Formula	Space group	Case	Theory	Remark	Result
Zn$_{4}$SeS$_{3}$	#215	$\mathrm{Mn_{i}}$ center, an ordered alloy	r2SCAN meta-GGA	a lower state may be missing	on-site magnetic moment of Mn in the 0 charge state, integrated over the PAW sphere 3.12 μB; on-site magnetic moment of Mn in the -1 charge state, integrated over the PAW sphere 3.73 μB
HfSiO4	I41/amd	interstitial Mn	r2SCAN meta-GGA	a lower state may be missing	on-site magnetic moment of Mn in the 0 charge state, integrated over the PAW sphere 3.17 μB; on-site magnetic moment of Mn in the -1 charge state, integrated over the PAW sphere 2.10 μB; on-site magnetic moment of Mn in the -2 charge state, integrated over the PAW sphere 1.24 μB